Calculated properties

crystal & symmetry & method & high-frequency dielectric constant ε∞ (r2SCAN) \\
\hline
triclinic Si5As6O25 & P-1 & r²SCAN & 2.75 \\
rhombohedral TlNdS2 & R-3m & r²SCAN & 6.67 \\
scheelite strontium tungstate & I4_1/a & r²SCAN & 3.39 \\
orthorhombic TaVO5 & Pnma & r²SCAN & 4.38 \\
monoclinic zirconium trisulfide & P2_1/m & r²SCAN & 6.98 \\
RbK3Cu12Se8 & R-3m & r²SCAN & 5.19 \\
orthorhombic potassium zirconate & Pnma & r²SCAN & 2.94 \\
monoclinic strontium aluminate & C2 & r²SCAN & 2.75 \\